Simulation summary

crystal	symmetry	case	theory	remark	result
Rh2CoAl	P3m1	(11-20) surface, 8.0 Å film	r2SCAN	-	work function φ 4.41 eV
ZrTaV2Ge2	#99	titanium substituting for zirconium (Ti_Zr), 1 out of 4	HSE06	-	substitution energy 0.39 eV
ordered Hf1.5Zr1.5CN2	#156	neutral vacancy on the carbon sublattice (V_C) (next to 6 Zr), 36 atoms/cell	vdW-DF3-opt1	-	density of states within about 0.4 eV of the Fermi energy 0.275 states/eV per atom
CoCuAl	P3m1	neutral Co vacancy, 27-atom cell, from the pure elements	r2SCAN	-	formation enthalpy 1.50 eV
Au6Ag5Sn	#12	(010) slab, 13.1 Å thick	r2SCAN	-	⟨d_NN⟩ 2.833 Å; separation of the film's two opposite outermost atomic planes 11.73 Å; minimum interatomic distance 2.777 Å
BaPt4Pd8	#12	neutral native platinum interstitial (Pt_i), 26-atom simulation cell, with respect to the elemental phases	MACE-MPA-0 (machine-learned potential)	-	formation enthalpy 1.95 eV
Zn5NiSe8	F-43m	-	PBEsol	-	calculated band-gap energy 0.00 eV
Ti3Mo2Pt	#123	neutral platinum antisite on the molybdenum site (Pt_Mo), 24-atom simulation cell, with respect to the elemental phases	r2SCAN	-	formation enthalpy -2.55 eV
KInGe2O6	#15	(001) slab, 5.4 Å thick	HSE06	-	calculated band-gap energy 2.60 eV
TiVO4	#44	(010) slab, 7.5 Å thick	CHGNet 0.3.0 (machine-learned potential)	-	surface formation energy 0.38 J m⁻²
Ag2CdSiSe2Te2	C2	Tl substituting for Cd, 1 in 4	r2SCAN	-	cell parameter a 13.51 Å; cell length b 6.181 Å; length of lattice vector c 6.134 Å; average bond length at the dopant site (4 nearest neighbors) 2.967 Å; relative change in mean atomic volume 1.506 %
BaAu2GaSi	#129	(100) slab, 6.8 Å thick	r2SCAN	-	surface formation energy 0.78 J m⁻²
Ti3Ge	#139	tin substituting for germanium (Sn_Ge), 1 out of 9	r2SCAN	-	cell parameter a 3.892 Å; length of lattice vector c 8.591 Å; average bond length at the dopant site (12 nearest neighbors) 2.906 Å; relative change in mean atomic volume 1.313 %
Cs2NbClI5	#107	-	r2SCAN+SOC	-	density of states within about 0.4 eV of the Fermi energy 0.744 states/eV per atom
delafossite CuGaO2	R-3m	(10-10) surface, 6.0 Å film	r2SCAN+D4	-	work function φ 5.99 eV
Ti3Nb2Ru5	#10	(110) slab, 11.2 Å thick	HSE06	-	density of states within about 0.2 eV of the Fermi energy 0.431 states/eV per atom
YPd3Au4	Immm	(100) surface, 7.9 Å film	HSE06	doubtful: it includes the strain energy of another functional's geometry	surface formation energy 1.28 J m⁻²
Sr2Mg5Si3	Cmm2	-	r2SCAN	-	density of states within about 0.4 eV of the Fermi energy 0.245 states/eV per atom
CuAgZnSnS4	I-4	-	ωB97X	-	formation energy referenced to the I-42m phases of Cu2ZnSnS4 and Ag2ZnSnS4 8.847 meV/atom
Co2Ni	#141	-	PBEsol	-	density of states within about 0.4 eV of the Fermi energy 1.076 states/eV per atom; spin polarization P close to the Fermi level -63.01 %; G_Hill 122.6 GPa; modulus of elasticity (Hill average) 314.5 GPa; c11 338.0 GPa; c12 188.2 GPa
ZrTiSi4	Pmma	(100) surface, 3.6 Å film	r2SCAN	-	work function φ 4.30 eV
HfNi2Te3	C2/m	(001) surface, 7.1 Å film	r2SCAN+rVV10	-	work function φ 4.77 eV
FePSe	#14	-	PBEsol	doubtful: the gap is so narrow that the bands may be inverted	hole effective mass m_h* harmonically averaged over directions 0.934 m₀
ordered MgZr0.5Ti0.5	#99	(110) slab, 4.2 Å thick	r2SCAN+D3(BJ)	-	calculated band-gap energy 0.00 eV
MgRh2Pt	#123	copper substituting for rhodium (Cu_Rh), 1 out of 16	HSE06	-	density of states within about 0.4 eV of the Fermi energy 0.503 states/eV per atom
H4Hg2N2BrCl	#25	-	MACE-MPA-0+D3(BJ) (machine-learned potential)	-	volume 16.3 A^3/atom
LaIn6	P4/nbm	(100) surface, 9.8 Å film	r2SCAN	doubtful	density of states within about 0.2 eV of the Fermi energy 0.496 states/eV per atom
ordered Zr0.5Ti0.5SeTe	-	bromine substituting for tellurium (Br_Te) (site 4 of 4) in a sheet, 1 out of 12	PBEsol	doubtful	density of states within about 0.4 eV of the Fermi energy 0.436 states/eV per atom
VHf2NbC4	#12	(010) slab, 6.3 Å thick	HSEsol	-	calculated band-gap energy 0.00 eV
NiCuIn4	P4/mmm	(101) surface, 7.1 Å film	r2SCAN	-	⟨d_NN⟩ 2.662 Å; separation of the film's two opposite outermost atomic planes 5.473 Å; minimum interatomic distance 2.634 Å
Y4InSe3	I4/mmm	(100) surface, 14.5 Å film	BEEF-vdW	-	work function φ 3.48 eV
ordered Rb0.5K1.5TeBr4I2	#6	-	PBEsol	-	formation energy -1.10 eV/atom